Calculated properties

| Formula | Space group | Theory | Theoretical energy band gap [eV] |
|---|---|---|---|
| titanium(III) sulfide (Ti2S3) | C2/m, #12 | HSE06 | 0.33 |
| RbNaGa2Cl8 | R-3, #148 | HSE06 | 6.08 |